AuNb₂(100) surface [#129], 5.0 Å film | HISS+SOC | calculated band gap 0.00 eV
WMg₃N₃(001) surface [#63], 6.6 Å film | GGA-PBEsol | calculated band gap 0.00 eV
PbCs₂F₂Cl₂(100) surface [#139], 7.3 Å film | r²SCAN | calculated band gap 4.03 eV
Al₂Zn₂Sr(100) surface [#139], 4.2 Å film | TM | calculated band gap 0.00 eV
ZrO2 [P4/nbm] | HSE | calculated band gap 5.74 eV; vs experimental value: ZrO2 (phase not stated): band gap 5.8 eV (indirect)
Zr5SSe9 [Cm] | HSE06+D3(BJ) | calculated band gap 0.98 eV
EuMgBi2 [Fmmm] | WC | calculated band gap 0.00 eV
Cr5Al [P4/mmm], (110) surface, 6.1 Å film | PBEsol+DMFT | calculated band gap 0.00 eV
V₂InAlO₈ [#12] | evGW@r²SCAN | calculated band gap 6.48 eV
Mg2LaZn2, (100) film, about 9 Å thick (on the ordered crystal's own axes), with Ce for the outermost La | GGA-PBEsol | calculated band gap 0.00 eV
Ir₂Cr(001) surface [#63], 10.6 Å film | r²SCAN | calculated band gap 0.00 eV
CuCo₄Sc₅(101) surface [#123], 12.0 Å film | r²SCAN | calculated band gap 0.00 eV
ZnCaP(110) surface [#12], 3.7 Å film | HSEsol | calculated band gap 1.12 eV
SnZnCo, (100) film, about 10 Å thick (on the ordered crystal's own axes), with Mn for the outermost Co | HSE | calculated band gap 0.00 eV
NbTaTi₃(110) surface [#12], 12.8 Å film | BEEF-vdW | calculated band gap 0.00 eV
Sn₂GeSSe₅ [#8] | rev-vdW-DF2 | calculated band gap 0.26 eV